Calculated properties

compound; case; theory; remark; ¹¹⁵In NMR quadrupolar coupling parameter C_Q [MHz]
amorphous indium gallium zinc oxide with an atomic ratio of In:Ga:Zn = 1:2:1; "In atom (bonded to 6 O; to 5 O without the defect; 2.58 Å from the defect) at interstitial H (charge +1; as a hydroxyl; nearest metals Zn at 2.4 Å, In at 2.6 Å, In at 2.6 Å, Ga at 2.9 Å and Ga at 3.0 Å)"; HSE06 on r2SCAN geometries; "such values missed their lab check, which had only other elements; a learned potential made the glass"; -200